{"formula": "BaRhO6I", "sg": "P312", "case": "at 5 GPa", "xc": "PBEsol", "remark": "doubtful: two programs disagree under PBEsol", "harmonic average of the effective mass of holes over crystal directions [m₀]": 2.289}
{"formula": "SrAsH", "sg": "R3m", "case": "+1.5% biaxial strain in the (0001) plane, other dimensions held", "xc": "PBEsol", "harmonic average of the effective mass of holes over crystal directions [m₀]": 0.229, "median energy of optical excitations [eV]": 3.622, "ΔE vs. the undeformed cell [meV/atom]": 2.567, "mean in-plane stress σ_∥ (positive = tensile) [GPa]": 1.304}